Calculated properties

DFT-LDA predicts that C1 Ge1 Pb4 (space group No. 8) (remark: doubtful: it includes the strain energy of another functional's geometry) has a formation energy of 0.64 eV/atom. DFT (PBEsol) predicts that Sc4Se3STe2 (space group C2) (+2% biaxial strain in the (010) plane, other dimensions held) has an E(ε) − E(0) of 8.647 meV/atom and a ⟨σ∥⟩ (tension positive) of 2.604 GPa.